DFT results

clean α-Al2O3(0001), ligand transfer O* + Hacnac → O-H* + acnac* (acnac = 4-iminopent-2-en-2-olate), which hands acnac to a top Al atom (originally bonded to 3 O), surface unit cell of 1.37 nm²; RPBE//r²SCAN+rVV10 (remark: not checked against measurements); adsorption energy before reaction (negative if bound) -1.15 eV; reaction energy with the separated reactants as the zero of energy -1.50 eV; reaction energy from the separated reactants to the product, in the surface's lowest form found -1.54 eV
α-quartz SiO2(0001) with 9.7 geminal silanols per nm², etch step (*O)SiF3 + ClF3(g) → *OClF2 + SiF4(g) (ClF3 breaking the last Si-O back bond; once the site has reacted with 1 HF), 1.44 nm² cell; r²SCAN+rVV10 (remark: not checked against measurements); reactant adsorption energy (negative if bound) -0.51 eV; energy of the separated products relative to the separated reactants 0.26 eV; reaction energy E_rxn (separated reactants to separated products, best of the sites sampled) -0.39 eV; relative energy of the adsorbed product state (separated reactants = 0) -0.13 eV
bare monoclinic ZrO2(-111), ligand transfer O* + COF2 → O-COF* + F*, which hands F to a top Zr atom (originally bonded to 6 O), 1.33 nm² cell; ωB97M-V//r²SCAN+rVV10 (remark: not checked against measurements); adsorption energy before reaction (negative if bound) -1.85 eV; best-site reaction energy, ΔE_r, with the separated reactants as the zero of energy -3.12 eV
hydrogen-terminated germanium (111) with one Ge-H bond per top-layer atom, etch step (*Ge)SiF3 + HF(g) → *GeH + SiF4(g) (HF breaking the last Si-Ge back bond), 1.25 nm² supercell; rev-vdW-DF2//r²SCAN+rVV10 (remark: not checked against measurements); reactant adsorption energy (negative if bound) -0.20 eV; energy of the separated products relative to the separated reactants -0.93 eV; relative energy of the adsorbed product state (separated reactants = 0) -1.08 eV; energy required to desorb the volatile reaction product 0.16 eV
silicon (001)-2x1 passivated with chlorine except at the sites involved, reaction Si2Cl6(g) → Si2Cl5* + Cl* (dissociative adsorption) at the two atoms of one dimer (bare Si and bare Si), 2.36 nm² surface cell; HSE06-D3(BJ)//r²SCAN+rVV10 with a ωB97M-V cluster correction (remark: not checked against measurements); reactant adsorption energy (negative if bound) -0.81 eV; E_rxn of the product vs. separated reactants -2.33 eV
clean Si(001) (2×1) with two atomic layers of Ge on top, reaction SiH4(g) → SiH3* + H* (dissociative adsorption) at the two atoms of one dimer (bare Ge and bare Ge), surface cell area 2.36 nm²; r²SCAN+rVV10 (remark: not checked against measurements); adsorption energy before reaction (negative if bound) -0.41 eV
β-ZrF4 (100) surface, ligand transfer F* + SiCl3(CH3) → Cl* + SiFCl2(CH3), which hands Cl to a top Zr atom (originally bonded to 6 F), surface unit cell of 1.54 nm²; ωB97M-V//r²SCAN+rVV10 (remark: not checked against measurements); adsorption energy before reaction (negative if bound) -0.73 eV; net reaction energy including product desorption, relative to the separated reactants -0.23 eV; reaction energy with products still adsorbed, relative to the separated reactants -0.80 eV; energy of the desorbed gaseous product relative to its adsorbed state 0.57 eV
(0001) surface of LaF3, ligand transfer F* + SnCl4 → Cl* + SnFCl3, which hands Cl to a top La atom (originally bonded to 9 F), surface unit cell of 1.33 nm²; rev-vdW-DF2//r²SCAN+rVV10 (remark: not checked against measurements); adsorption energy before reaction (negative if bound) -0.95 eV; net reaction energy including product desorption, relative to the separated reactants 0.23 eV; reaction energy with products still adsorbed, relative to the separated reactants -0.70 eV; energy of the desorbed gaseous product relative to its adsorbed state 0.93 eV
β-Si3N4(0001) with 6.0 NH2 and 6.0 NH per nm², reaction N-H* + Nb(OEt)5 → N-Nb(OEt)4* + EtOH (first ligand exchange), 1.50 nm² cell; HSE06-D3(BJ)//r²SCAN+rVV10 with a ωB97M-V cluster correction (remark: not checked against measurements); reactant adsorption energy (negative if bound) -1.42 eV; energy of the separated products relative to the separated reactants -0.24 eV; relative energy of the adsorbed product state before desorption (separated reactants = 0) -0.79 eV; energy change on desorption of the product molecule (adsorbed → gas) 0.56 eV
bare wurtzite ZnO(10-10), ligand transfer O* + WOF4 → O-WOF3* + F*, which hands F to a top Zn atom (originally bonded to 3 O), 1.34 nm² cell; RPBE//r²SCAN+rVV10 (remark: not checked against measurements); adsorption energy before reaction (negative if bound) -1.06 eV; reaction energy with the separated reactants as the zero of energy -0.83 eV; best-site reaction energy, ΔE_r, with the separated reactants as the zero of energy -0.87 eV
fluorinated rutile TiO2(110), with 5.2 terminal F and 5.2 bridging F per nm², etch step *TiF + HF(g) → *TiF-F + H (on 1 O) (HF splitting its H-F bond), 1.15 nm² cell; rev-vdW-DF2//r²SCAN+rVV10 (remark: not checked against measurements; sensitive to the slab's thickness; the surface is metastable, as it has a lower form); adsorption energy before reaction (negative if bound) -0.20 eV; reaction energy with the separated reactants as the zero of energy 0.73 eV
bare W-terminated WC(0001), etch step CHF3(g) → CHF2 (on 3 W) + F (on 3 W) (CHF3 breaking its C-F bond), surface unit cell of 0.88 nm²; rev-vdW-DF2//r²SCAN+rVV10 (remark: not checked against measurements); adsorption energy before reaction (negative if bound) -0.16 eV; reaction energy with the separated reactants as the zero of energy -1.68 eV
bare (0001) surface of hexagonal La2O3, etch step COF2(g) → COF (on 1 La and 1 O) + F (on 3 La), with the surface's La-O formed (COF2 breaking its C-F bond), 1.20 nm² supercell; RPBE//r²SCAN+rVV10 (remark: not checked against measurements; the adsorbed state is a chemically bound adduct; the path starts from an adduct); reactant adsorption energy (negative if bound) -0.89 eV
bare monoclinic HfO2(-111), ligand transfer O* + SiF4 → O-SiF3* + F*, which hands F to a top Hf atom (originally bonded to 6 O), 1.31 nm² cell; HSE06-D3(BJ)//r²SCAN+rVV10 (remark: not checked against measurements); adsorption energy before reaction (negative if bound) -2.00 eV; reaction energy with the separated reactants as the zero of energy -2.01 eV; best-site reaction energy, ΔE_r, with the separated reactants as the zero of energy -2.14 eV
clean InAs(111)B-2×2, reaction H2(g) → H* + H* (dissociative adsorption) at two atoms of one trimer (bare As and bare As), 1.92 nm² cell; r²SCAN+rVV10 (remark: not checked against measurements); adsorption energy before reaction (negative if bound) -0.02 eV; reaction energy with the separated reactants as the zero of energy, to the product 0.14 eV
clean GaAs (110), reaction Te(C2H5)2(g) → TeC2H5* + C2H5* (dissociative adsorption; TeC2H5 goes to the Ga atom and C2H5 to the As atom) at two bonded surface atoms (bare Ga and bare As), surface cell area 1.35 nm²; RPBE//r²SCAN+rVV10 (remark: not checked against measurements); adsorption energy before reaction (negative if bound) -0.29 eV; reaction energy with the separated reactants as the zero of energy, to the product -0.25 eV
GaF3(01-12), fivefold site, ligand transfer F* + BBr3 → Br* + BFBr2, which hands Br to a top Ga atom (originally bonded to 5 F), surface unit cell of 2.01 nm²; HSE06-D3(BJ)//r²SCAN+rVV10 (remark: not checked against measurements); adsorption energy before reaction (negative if bound) -1.22 eV; net reaction energy including product desorption, relative to the separated reactants -0.89 eV; reaction energy with products still adsorbed, relative to the separated reactants -1.13 eV; energy of the desorbed gaseous product relative to its adsorbed state 0.24 eV
clean InN(000-1)-(2×2) surface with In adatoms, reaction N2H4(g) → NH2* + NH2* (dissociative adsorption; NH2 goes to the In adatom and NH2 to the N rest atom) at an adatom and the nearest rest atom (bare In and bare N), surface cell area 1.30 nm²; rev-vdW-DF2//r²SCAN+rVV10 (remark: not checked against measurements); adsorption energy before reaction (negative if bound) -1.30 eV; reaction energy with the separated reactants as the zero of energy, to the product -2.13 eV
bare Ir(111) surface, reaction CoCp2 → Co(C5H5)* + C5H5* (dissociative adsorption), surface cell area 1.02 nm²; RPBE//r²SCAN+rVV10 (remark: not checked against measurements); adsorption energy before reaction (negative if bound) -0.43 eV; reaction energy with the separated reactants as the zero of energy, to the product -1.38 eV; E(product, best site found) − E(separated reactants) -1.51 eV
(10-10) surface of LaCl3, ligand transfer Cl* + Hhfac → hfac* + HCl, which hands hfac to a top La atom (originally bonded to 8 Cl), surface unit cell of 1.96 nm²; r²SCAN+rVV10 (remark: not checked against measurements); adsorption energy before reaction (negative if bound) -0.98 eV; net reaction energy including product desorption, relative to the separated reactants -0.20 eV; reaction energy with products still adsorbed, relative to the separated reactants -0.44 eV; energy of the desorbed gaseous product relative to its adsorbed state 0.24 eV
NiCl2(10-14), ligand transfer Cl* + SiI(CH3)3 → I* + SiCl(CH3)3, which hands I to a top Ni atom (originally bonded to 5 Cl), 1.44 nm² cell; rev-vdW-DF2//r²SCAN+rVV10 (remark: not checked against measurements); adsorption energy before reaction (negative if bound) -0.73 eV; net reaction energy including product desorption, relative to the separated reactants -0.40 eV; reaction energy with products still adsorbed, relative to the separated reactants -0.26 eV
adsorbate-free zinc-blende ZnS(110) surface, etch step *ZnBr + HBr(g) → *ZnBr-Br + H (on 1 S), where Br is shared with Zn (HBr splitting its H-Br bond; once the site has reacted with 1 HBr), surface unit cell of 1.22 nm²; rev-vdW-DF2//r²SCAN+rVV10 (remark: not checked against measurements); adsorption energy before reaction (negative if bound) -0.82 eV; reaction energy with the separated reactants as the zero of energy -0.60 eV
(100) surface of HfF4, ligand transfer F* + HCOOH → HCOO* + HF, which hands HCOO to a top Hf atom (originally bonded to 6 F), surface unit cell of 1.52 nm²; HSE06-D3(BJ)//r²SCAN+rVV10 (remark: not checked against measurements); adsorption energy before reaction (negative if bound) -1.57 eV; reaction energy with products still adsorbed, relative to the separated reactants -0.91 eV; net reaction energy including product desorption, relative to the separated reactants, for the lowest-energy surface form found -0.47 eV
clean AlSb(110), reaction GaCl3(g) → GaCl2* + Cl* (dissociative adsorption; GaCl2 goes to the Sb atom and Cl to the Al atom) at two bonded surface atoms (bare Al and bare Sb), 1.61 nm² cell; rev-vdW-DF2//r²SCAN+rVV10 (remark: not checked against measurements); adsorption energy before reaction (negative if bound) -2.34 eV
4H-SiC(0001):H, one H atom per outermost Si, reaction Si-H* + SiH3(NiPr2) → Si-SiH3* + HNiPr2 (ligand exchange on a hydrogen-ended surface), 0.98 nm² surface cell; r²SCAN+rVV10 (remark: not checked against measurements; on the hexagonally stacked one of this polytype's two terraces); reactant adsorption energy (negative if bound) -0.44 eV; energy of the separated products relative to the separated reactants 0.32 eV; relative energy of the adsorbed product state before desorption (separated reactants = 0) 0.00 eV; energy change on desorption of the product molecule (adsorbed → gas) 0.32 eV
(100) surface of LiF, ligand transfer F* + SiI4 → I* + SiFI3, which hands I to a top Li atom (originally bonded to 5 F), surface unit cell of 1.18 nm²; rev-vdW-DF2//r²SCAN+rVV10 (remark: not checked against measurements); adsorption energy before reaction (negative if bound) -0.39 eV; reaction energy with products still adsorbed, relative to the separated reactants 0.45 eV; net reaction energy including product desorption, relative to the separated reactants, for the lowest-energy surface form found 0.07 eV
bixbyite-structure In2O3(111) surface hydroxylated with 3.4 bridge-bonded OH per nm², reaction O-H* + InBr3 → O-InBr2* + HBr (first ligand exchange), surface cell area 1.78 nm²; rev-vdW-DF2//r²SCAN+rVV10 (remark: not checked against measurements); adsorption energy before reaction (negative if bound) -2.11 eV; overall reaction energy, from separated reactants to separated products -0.16 eV; E_rxn at the most stable site found (separated products vs. separated reactants) -0.36 eV; energy change from separated reactants to products still adsorbed on the surface -0.49 eV; energy needed to release the adsorbed product into the gas phase 0.33 eV
fluorinated rutile SnO2(110) slab with 9.3 surface F per nm², ligand transfer F* + TiCl4 → Cl* + TiFCl3, which hands Cl to a top Sn atom (originally bonded to 5 O and 1 F), surface unit cell of 1.29 nm²; rev-vdW-DF2//r²SCAN+rVV10 (remark: not checked against measurements; sensitive to the slab's thickness); adsorption energy before reaction (negative if bound) -0.31 eV; net reaction energy including product desorption, relative to the separated reactants -0.46 eV; reaction energy with products still adsorbed, relative to the separated reactants -0.75 eV; energy of the desorbed gaseous product relative to its adsorbed state 0.29 eV
bare β-Ga2O3(010), ligand transfer O* + Hacnac → O-H* + acnac* (acnac = 4-iminopent-2-en-2-olate), which hands acnac to a top Ga atom (originally bonded to 3 O), 1.37 nm² cell; HSE06-D3(BJ)//r²SCAN+rVV10 (remark: not checked against measurements; the surface is metastable, as it has a lower form); adsorption energy before reaction (negative if bound) -2.53 eV; reaction energy with the separated reactants as the zero of energy -3.00 eV; reaction energy from the separated reactants to the product, in the surface's lowest form found -3.95 eV
bare Pd(111) surface, reaction MoCl5 → MoCl4* + Cl* (dissociative adsorption), surface cell area 1.05 nm²; r²SCAN+rVV10 (remark: not checked against measurements; r2SCAN+rVV10's magnetism here may be an artefact); adsorption energy before reaction (negative if bound) -3.91 eV; reaction energy with the separated reactants as the zero of energy, to the product -3.97 eV; E(product, best site found) − E(separated reactants) -4.14 eV
AlN(10-10) with adsorbed NH2 (one per top Al) and H (one per top N), reaction N-H* + SiCl4 → N-SiCl3* + HCl (first ligand exchange), surface cell area 0.93 nm²; RPBE//r²SCAN+rVV10 (remark: not checked against measurements); adsorption energy before reaction (negative if bound) 0.59 eV; overall reaction energy, from separated reactants to separated products 0.59 eV; energy change from separated reactants to products still adsorbed on the surface 0.56 eV; energy needed to release the adsorbed product into the gas phase 0.03 eV